Task: estimate the r2SCAN on HSE06 geometries result for a Ba atom occupying a Zr lattice site in monoclinic ZrO2 (#14) (charge -1, spin 1/2, about C1 symmetry, nucleus: Zr with 7 O at 2.01 to 2.74 Å, 2.74 Å from the atom with the most spin) (remark: this charge is never the stable one; the isotropic part lacks core polarization; in a test radical the isotropic part was over 25% off the all-electron value).
Answer: Zr-91 spin-dipolar hyperfine constant A_dip (A∥ = A_iso + 2A_dip) 0.27 MHz

Task: estimate the r2SCAN on HSE06 geometries result for a defect pair of a C atom occupying an O lattice site and a La atom occupying a Hf lattice site in ordered Hf0.5Zr0.5O2 (#7) (polar orthorhombic phase, Hf and Zr in alternate (001) planes, charge 0, spin 1/2, on the O site with 2 Hf and 2 Zr at a mean 2.19 Å, about C1 symmetry, nucleus: Zr with 7 O at 2.00 to 2.58 Å and 1 C at 2.15 Å, 2.15 Å from the atom with the most spin) (remark: this charge is never the stable one; the isotropic part lacks core polarization; in a test radical the isotropic part was over 25% off the all-electron value).
Answer: Zr-91 spin-dipolar hyperfine constant A_dip (A∥ = A_iso + 2A_dip) -1.36 MHz